Ag3CrF6 [P21/c], (011) surface by DFT-r2SCAN (remark: on (011), next to Ag and F) → dissociative adsorption barrier of gas-phase H2 (r2SCAN) 0.05 eV, r²SCAN barrier height ΔE‡ for dissociating adsorbed H2 0.47 eV, transition-state energy E_TS for dissociative adsorption of H2 (r²SCAN) 0.05 eV, H2 dissociated-state energy with the fragments next to each other (r2SCAN meta-GGA) -0.06 eV
Nb3Si5As [C2], (001) face by DFT-r2SCAN (remark: on the NbSi2 side of (001), with the saddle 0.23 eV below the gas) → dissociative adsorption barrier of gas-phase H2 (r2SCAN) 0 eV
Rh2Pd6ZnIn7 [Fd-3m], (110) face by DFT-r2SCAN (remark: on the RhPd3ZnIn3 side of (110), with the saddle 0.42 eV below the gas) → dissociative adsorption barrier of gas-phase H2 (r2SCAN) 0 eV
Y6Mg3O2N2H2Se6 [P-1], (1-22) face by DFT-r2SCAN (remark: on (1−22), next to N and Y) → dissociative adsorption barrier of gas-phase H2 (r2SCAN) 0.25 eV, r²SCAN barrier height ΔE‡ for dissociating adsorbed H2 0.40 eV, transition-state energy E_TS for dissociative adsorption of H2 (r²SCAN) 0.25 eV, H2 dissociated-state energy with the fragments next to each other (r2SCAN meta-GGA) -0.20 eV
Ca6SnO8 [Fm-3m], (211) face by DFT-r2SCAN (remark: on (211), with the saddle 0.11 eV below the gas) → dissociative adsorption barrier of gas-phase H2 (r2SCAN) 0 eV
famatinite (Cu3SbS4), (102) face by DFT-r2SCAN (remark: on (102), next to Cu and S) → dissociative adsorption barrier of gas-phase H2 (r2SCAN) 0.93 eV, transition-state energy E_TS for dissociative adsorption of H2 (r²SCAN) 0.93 eV
NbPt3 [I4/mmm], (112) face by DFT-r2SCAN (remark: on (112), next to Nb and Pt) → dissociative adsorption barrier of gas-phase H2 (r2SCAN) 0.02 eV, r²SCAN barrier height ΔE‡ for dissociating adsorbed H2 0.35 eV, transition-state energy E_TS for dissociative adsorption of H2 (r²SCAN) 0.02 eV, H2 dissociated-state energy with the fragments next to each other (r2SCAN meta-GGA) -0.73 eV
Ti4Hg2C2N [P-3m1], (0001) face by DFT-r2SCAN (remark: on (0001), next to Hg) → dissociative adsorption barrier of gas-phase H2 (r2SCAN) 1.14 eV, transition-state energy E_TS for dissociative adsorption of H2 (r²SCAN) 1.14 eV, H2 dissociated-state energy with the fragments next to each other (r2SCAN meta-GGA) 0.65 eV
NaCaIr2O6 [Pmmn], (001) face by DFT-r2SCAN (remark: on (001), nearest to O) → dissociative adsorption barrier of gas-phase H2 (r2SCAN) 0.57 eV, r²SCAN barrier height ΔE‡ for dissociating adsorbed H2 0.70 eV, transition-state energy E_TS for dissociative adsorption of H2 (r²SCAN) 0.57 eV
Bi2CoIrSe2 [P2_1], (102) face by DFT-r2SCAN (remark: on (102), nearest to Ir) → dissociative adsorption barrier of gas-phase H2 (r2SCAN) 0.02 eV
NiCu8P3 [P6_3], (0001) face by DFT-r2SCAN (remark: on the first side of (0001), next to Ni) → dissociative adsorption barrier of gas-phase H2 (r2SCAN) 0.52 eV, r²SCAN barrier height ΔE‡ for dissociating adsorbed H2 0.71 eV, transition-state energy E_TS for dissociative adsorption of H2 (r²SCAN) 0.52 eV
SrLa2Y5NiBi6S2 [R3m], (10-116) face by DFT-r2SCAN (remark: on the Ni side of (1 0 −1 16), with the saddle 0.61 eV below the gas) → dissociative adsorption barrier of gas-phase H2 (r2SCAN) 0 eV